First-principles data

amorphous SiO2 (OSiMe3: 2.1 nm⁻², OH: 2.1 nm⁻²), O atom (in O3; bonded to 2 O) of reacted O3 (turned into CH3O3 (with CH3 from the slab, on Si)), surface coverage 0.69 nm⁻² by r2SCAN ΔSCF on r2SCAN+rVV10 geometries (remark: not checked against measurements; one small patch, and a learned potential made the glass; the surface is metastable, as it has a lower form; other products may be lower; less sure, as electrons probably drifted into a level that the hole pulls down) => oxygen 1s core-level binding-energy shift relative to O bonded to 2 O in gaseous O3 -7.67 eV, screening contribution to the O 1s CLS vs. O bonded to 2 O in gas-phase O3 -2.27 eV
amorphous Al2O3 layer on beta-Ga2O3(-201), O atom (bonded to 1 H at 0.96 Å and 3 Ga at 1.95 to 2.22 Å; bonded to the added H; 3.2 Å into the β-Ga2O3 from the interface) at interstitial H (charge +1; 4.0 Å into the β-Ga2O3 from the interface) in a stack by r2SCAN ΔSCF on HSE06 geometries (remark: atoms' shifts narrowly missed their lab check; one small model of the interface; the glass has partly ordered) => XPS binding-energy shift of O 1s from the same atom's defect-free value 2.61 eV
indium gallium oxide (amorphous, 1 In per 2 Ga), O atom (neighbours Ga at 1.91 Å (which has 4 O), Ga at 1.95 Å (4 O), In at 2.15 Å (5 O); 1.7 Å from the defect) at an O vacancy (charge +2; the missing O was bonded to 1 In and 2 Ga; nearest metals Ga at 1.8 Å, In at 2.1 Å, Ga at 2.6 Å, Ga at 3.2 Å and In at 3.3 Å) by r2SCAN ΔSCF (remark: not checked against measurements; a learned potential made the glass; includes a lasting rearrangement of the glass; without the cell's charged background, about 0.2 eV higher per unit of positive charge) => core-electron binding energy shift ΔCEBE of O 1s from the O mean in the defect-free film 0.51 eV
HfO2 on Si(001), O atom (bonded to 2 Si at 1.64 to 1.74 Å with an angle of 148°; 1.7 Å from the defect's centre; 0.2 Å into the amorphous HfO2 from the interface) at a Si dangling bond (backed by two Si and one O) (charge -1; 0.1 Å into the Si from the interface) in a stack by r2SCAN ΔSCF on HSE06 geometries (remark: atoms' shifts narrowly missed their lab check; one small model of the interface) => XPS binding-energy shift of O 1s from the same atom's defect-free value -0.87 eV
Al2O3 on arsenic-terminated (001) In0.5Ga0.5As, O atom (bonded to 3 Al at 1.75 to 1.82 Å; 3.4 Å from the defect's centre; 2.1 Å into the amorphous Al2O3 from the interface) at interstitial H (charge +1; 0.3 Å into the amorphous Al2O3 from the interface) in a stack by PBEsol ΔSCF on HSE06 geometries (remark: atoms' shifts narrowly missed their lab check; one small model of the interface; the alloy is an ordered stand-in; includes a wider rearrangement of the stack) => O 1s XPS peak shift toward higher binding energy from the average position inside the amorphous Al2O3 before the defect is introduced 0.23 eV, initial-state contribution to the O 1s core-level shift relative to the mean line position inside defect-free amorphous Al2O3 0.52 eV, core-hole relaxation contribution to the O 1s chemical shift vs. the defect-free a-Al2O3 interior average -0.29 eV
o-Hf0.5Zr0.5O2(100) on a-SiO2, O atom (bonded to 1 Si at 1.58 Å and 1 Hf at 2.06 Å with an angle of 99°; 6.6 Å from the defect's centre; 0.6 Å into the amorphous SiO2 from the interface) at an O vacancy with added H (charge +1; 0.4 Å into the orthorhombic Hf0.5Zr0.5O2 from the interface) in a stack by PBEsol ΔSCF on HSE06 geometries (remark: atoms' shifts narrowly missed their lab check; one small model of the interface; the alloy is an ordered stand-in; includes a wider rearrangement of the stack) => XPS binding-energy shift of O 1s from the same atom's defect-free value 0.09 eV, initial-state component of the O 1s CLS vs. the same atom in the defect-free cell 0.12 eV, final-state relaxation contribution to the O 1s BE shift vs. the same atom with no defect -0.03 eV
fluorinated anatase TiO2 (101), terminal F density 5.2 nm⁻², bridging F density 5.2 nm⁻², O atom (bonded to C, and to Ti of the surface) of intact adsorbed HCOOH, surface coverage 0.86 nm⁻² by HSE06 ΔSCF on r2SCAN+rVV10 geometries (remark: not checked against measurements) => O 1s BE shift (reference: O attached to C in HCOOH vapor) 0.63 eV
amorphous In-Ga oxide (In:Ga = 2:1), O atom (neighbours Ga at 1.85 Å (which has 5 O), Ga at 1.96 Å (5 O), In at 2.08 Å (5 O)), defect-free, quenched sample 5 by r2SCAN ΔSCF (remark: not checked against measurements; a learned potential made the glass) => core-electron binding energy shift ΔCEBE of O 1s from the O mean in the defect-free film 0.14 eV
amorphous InGaZnO4, hydroxyl's O at interstitial H (charge +1) by LAK ΔSCF on r2SCAN geometries (remark: a learned potential made the glass; without the cell's charged background, about 0.2 eV higher per unit of positive charge; some sites aren't minima in HSE06; some sites include a lasting rearrangement of the glass) => site-averaged oxygen 1s core-electron binding energy shift (ΔCEBE) for the 12 sites bonded to 1 indium and 2 zinc atoms, relative to the oxygen mean in the defect-free film 1.53 eV
In-Ga-Zn oxide (amorphous, 3:2:1 metal atomic ratio), O atom (neighbours Ga at 1.84 Å (which has 4 O), In at 2.12 Å (5 O), In at 2.21 Å (6 O); 2.47 Å from the defect) at an O vacancy (charge 0; the missing O was bonded to 2 In and 2 Ga; nearest metals Ga at 1.7 Å, Ga at 1.8 Å, In at 2.0 Å, In at 2.4 Å and In at 3.5 Å) by r2SCAN ΔSCF (remark: not checked against measurements; a learned potential made the glass; includes a lasting rearrangement of the glass) => core-electron binding energy shift ΔCEBE of O 1s from the O mean in the defect-free film 0.44 eV
structural model 2 of SiO2 on (001)-oriented Si, O atom (bonded to 2 Si at 1.62 Å with an angle of 124°; 3.3 Å from the defect's centre; 5.0 Å into the amorphous SiO2 from the other interface) at an O vacancy (charge 0; 5.2 Å into the amorphous SiO2 from the interface) in a stack by r2SCAN ΔSCF on HSE06 geometries (remark: atoms' shifts narrowly missed their lab check; one small model of the interface) => XPS binding-energy shift of O 1s from the same atom's defect-free value 0.06 eV
all-amorphous Al2O3-on-InGaZnO4 stack, O atom (bonded to 2 Al at 1.72 Å with an angle of 133°; 2.8 Å from the defect's centre; 2.1 Å into the amorphous Al2O3 from the interface) at an O vacancy with added N (charge -1; 1.8 Å into the amorphous Al2O3 from the interface) in a stack by r2SCAN ΔSCF on HSE06 geometries (remark: atoms' shifts narrowly missed their lab check; one small model of the interface) => XPS binding-energy shift of O 1s from the same atom's defect-free value -0.64 eV
indium gallium oxide (amorphous, 1 In per 1 Ga), O atom (of a hydroxyl; neighbours In at 2.22 Å (which has 5 O), In at 2.23 Å (5 O), In at 2.23 Å (6 O); H at 1.019 Å; 1.02 Å from the defect) at interstitial H (charge +1; as a hydroxyl; nearest metals Ga at 2.4 Å, In at 2.6 Å, In at 2.6 Å, In at 2.7 Å and In at 2.9 Å) by HSE06 ΔSCF on r2SCAN geometries (remark: a learned potential made the glass; without the cell's charged background, about 0.2 eV higher per unit of positive charge) => core-electron binding energy shift ΔCEBE of O 1s from the O mean in the defect-free film 1.44 eV
In-Ga-Zn oxide (amorphous, 1:2:1 metal atomic ratio), O atom (of a hydroxyl; neighbours Zn at 2.06 Å (which has 4 O), In at 2.20 Å (6 O), In at 2.32 Å (6 O); H at 0.983 Å; 0.98 Å from the defect) at interstitial H (charge +1; as a hydroxyl; nearest metals Zn at 2.4 Å, Ga at 2.4 Å, In at 2.6 Å, In at 2.6 Å and In at 2.7 Å) by r2SCAN ΔSCF (remark: a learned potential made the glass; without the cell's charged background, about 0.2 eV higher per unit of positive charge) => core-electron binding energy shift ΔCEBE of O 1s from the O mean in the defect-free film 1.43 eV
gallium zinc oxide (amorphous, 1 Ga per 2 Zn), O atom (of a hydroxyl; neighbours Ga at 1.85 Å (which has 4 O), Zn at 2.00 Å (4 O), Zn at 2.32 Å (5 O); H at 1.002 Å; 1.0 Å from the defect) at interstitial H (charge +1; as a hydroxyl; nearest metals Zn at 2.2 Å, Ga at 2.5 Å, Zn at 2.5 Å, Zn at 2.9 Å and Ga at 3.0 Å) by r2SCAN ΔSCF (remark: a learned potential made the glass; without the cell's charged background, about 0.2 eV higher per unit of positive charge) => core-electron binding energy shift ΔCEBE of O 1s from the O mean in the defect-free film 1.11 eV
In-Ga-Zn oxide (amorphous, 2:3:1 metal atomic ratio), O atom (neighbours Ga at 1.82 Å (which has 4 O), Ga at 1.93 Å (5 O), In at 2.19 Å (5 O), Zn at 2.31 Å (5 O); 2.58 Å from the defect) at an O vacancy (charge +2; the missing O was bonded to 2 In, 1 Ga and 1 Zn; nearest metals In at 2.3 Å, Zn at 2.3 Å, In at 2.9 Å, Ga at 2.9 Å and Ga at 3.4 Å) by r2SCAN ΔSCF (remark: not checked against measurements; a learned potential made the glass; without the cell's charged background, about 0.2 eV higher per unit of positive charge) => core-electron binding energy shift ΔCEBE of O 1s from the O mean in the defect-free film -0.04 eV